Within DFT-PBEsol, CoCuSn2Zr2 (#115) is found to have a shear modulus of 74 GPa and a tensile modulus of 186 GPa.
In the lab, Cu2S4SiZn (wurtz-stannite, Pmn21) shows a smallest direct gap of 3.39 eV (single crystal, E perpendicular to c, extrapolated to 0 K, piezoreflectance). kesterite-type Cu2S4SiZn was studied in hybrid DFT (HSE06), where its calculated smallest valence-to-conduction band separation at the same k-point equals 2.99 eV.
Within DFT (r2SCAN), B2K2O6Zr (#166) is found to have a formation energy per atom of -2.85 eV/atom.
A Zn atom occupying a Sc lattice site (Zn_Sc) in Ba3Bi3Sc (#64) was studied in the study of a defect (r²SCAN+rVV10, against HSE06's band edges, with one trapped carrier's self-interaction removed), where its defect formation energy at mid-gap under the most favorable growth conditions equals 0.41 eV.
Within r²SCAN+rVV10, OY3Zr (#221) (non-spin-polarized) is found to have a ρ of 5.53 g/cm^3, a cohesive energy (E_coh) of 5.54 eV/atom and a total DOS at the Fermi energy of 1.117 per eV per atom.
Within DFT (r2SCAN), CdF5Ga (#15) (non-spin-polarized) is found to have an average volume per atom of 13.6 Å³/atom.
Within DFT (r2SCAN), podlesnoite (BaC2Ca2F2O6) is found to have a net magnetic moment μ of 0.00 Bohr magnetons per atom.
Cs2Te4Zn3 (#72) was studied in DFT (r2SCAN), where its K0 equals 21 GPa.
Within r²SCAN+U, a neutral O vacancy defect (Vac_O) in B8Co3Cu9O24 (#1) (O-rich conditions) is found to have a defect formation energy of 2.88 eV.
A Zn atom occupying an Al lattice site (Zn_Al) in ordered AlSb0.125As0.875 (#216) was studied in r²SCAN, against HSE06's band edges, where its acceptor ionization energy ΔEA from the valence band edge equals 0.43 eV and its distance of the deepest charge transition level from the closer band edge equals 0.43 eV.
Within DFT (r2SCAN), ordered Hf0.25Zr0.75N (#166) is found to have a shear modulus of 160 GPa and a tensile modulus of 401 GPa.
AgCu8In7Mg16Se32 (#1) was studied in r²SCAN+rVV10, where its formation energy per atom equals -0.93 eV/atom.